Calculated properties

potassium titanium nitride (KTi2N3) (P-3m1, no. 164) by GGA-PBEsol → average volume per atom 11.5 Å³ per atom
LiSr(CO3)F (P-6, no. 174) by r²SCAN → average volume per atom 11.7 Å³ per atom
cesium lithium indium fluoride (Cs2LiInF6) (Fm-3m, no. 225) by HSE06, on the structure from r2SCAN → HSE06 electronic dielectric constant 2.31
lanthanum cobalt germanide (LaCoGe2) (Cmcm, no. 63), element: Co by r²SCAN → mean Co 2p3/2 core-level shift due to screening -0.22 eV
AgSnSb3Te3 (R3m, no. 160) by LDA → net magnetization 0.00 μ_B/atom
calcium thallium nitride (Ca2TlN) (Cmcm, no. 63) by r²SCAN → average volume per atom 22.1 Å³ per atom
barium nickel oxide (BaNiO2) (Cmcm, no. 63) by r2SCAN+rVV10 with independent particles and HSE06's gap → ion-clamped dielectric constant within the independent-particle approximation (IPA) 4.54, polarization anisotropy of the absorption onset 0.65 eV, theoretical maximum solar cell efficiency for a film 500 nm thick 6.2 %, linear absorption coefficient at a wavelength of 589 nm 0.00 per μm
intermetallic LaY4Pd3 (P4/mmm, no. 123) by r²SCAN → maximum zone-center phonon frequency without the nonanalytic correction 175 cm-1, lowest optical phonon frequency 40 cm-1, ν(La) for oscillation in unison with its own images 62 cm-1
intermetallic Y3Zr2In3 (P6_3/mcm, no. 193) by r²SCAN → average volume per atom 26.5 Å³ per atom
CeTiO4 (I41/amd) by r2SCAN+rVV10 → average volume per atom 13.9 Å³ per atom
LiZnVO4 (lithium zinc vanadate) (Cmcm, no. 63), temperature: 300 by r²SCAN → lattice thermal conductivity along [001] at room temperature obtained by solving the BTE with r2SCAN force constants 4.55 W m⁻¹ K⁻¹
sodium rhodium hydride (Na2RhH3) (Immm, no. 71) by r²SCAN → line resistivity at 8 nm linewidth and 300 K (square cross-section, r2SCAN) 12.0 μΩ-cm